Calculated properties

Crystal & Space group & Method & Remark & E$_f$ [eV atom⁻¹] \\
\hline
tetragonal Ge$_3$ZrO$_8$ & I$\bar{4}$2m, no. 121 & MACE-MPA-0 (machine-learned potential) & - & -2.08 \\
SiGe2C & R3m & DFT-r2SCAN & doubtful: it includes the strain energy of another functional's geometry & 0.51 \\